rev-vdW-DF2 gives H adatom on Si-terminated tetragonal WSi₂(112) at a N(CH₃)₂ precoverage of 4.0 nm⁻² (1.24 nm² cell) a closest H(ads)–Si(surf) contact of 1.52 Å.